{"compound": "InGaZnO4 quenched into the amorphous state at 270 K ps⁻¹", "system": "In atom (bonded to 5 O; 2.80 Å from the defect) at an O vacancy (charge +2; the missing O was bonded to 3 In and 1 Ga; nearest metals In at 2.0 Å, In at 2.2 Å, Ga at 2.8 Å, In at 2.8 Å and In at 3.5 Å)", "method": "HSE06 on r2SCAN geometries", "remark": "such values missed their lab check, which had only other elements; a learned potential made the glass; the structure isn't a minimum in HSE06; includes a lasting rearrangement of the glass", "¹¹⁵In NQCC (C_Q) [MHz]": 340}